Computed values

r²SCAN+rVV10 gives TaSnGaS5 (space group P3m1) a formation energy of -0.8 eV/atom.
r²SCAN+rVV10 predicts that ScSr2O3Cl (space group P-42_1m) has a formation energy of -3.4 eV/atom.
r²SCAN gives WZr2N4 (space group P2_1/m) a formation energy of -1.3 eV/atom.
r²SCAN gives ZnCr (space group Fd-3m) a formation energy of 0.1 eV/atom.
r²SCAN+rVV10 gives CuBi3 (space group P-1) a formation energy of 0.0 eV/atom.
r²SCAN+rVV10 gives Bi4SnCr2 (space group P4/mmm) a formation energy of 0.1 eV/atom.
r²SCAN predicts that RhBa3As3 (space group P2_1/m) (spin polarisation off) has a formation energy of -1.0 eV/atom.
HSE06 predicts that TiPd3O5 (space group P2/m) has a formation energy of -1.4 eV/atom.
r²SCAN gives Ti2O5B (space group Cmcm) a formation energy of -3.0 eV/atom.
r²SCAN gives In2Pt7Y (space group I4/mmm) a formation energy of -0.5 eV/atom.
r²SCAN gives MgSi5 (space group P31m) a formation energy of 0.0 eV/atom.
r²SCAN predicts that TiSr2SiO6 (space group Pnma) (spin polarisation off) has a formation energy of -3.3 eV/atom.
HSE06+D3 gives C12H8N4S2 (space group P2_1/c) a formation energy of 0.2 eV/atom.
r²SCAN+D4 gives Zr2TeBr2 (space group P6_3/mmc) a formation energy of -1.3 eV/atom.
r²SCAN+U gives NiFeHfO5 (space group P-1) a formation energy of -2.2 eV/atom.
r²SCAN predicts that chromium germanium carbide (space group R-3m) has a formation energy of 0.0 eV/atom.